Calculated properties

Compound; Space group; Method; Bulk modulus [GPa]
Ag₂AuBr₆; P1̄; r2SCAN+rVV10; 13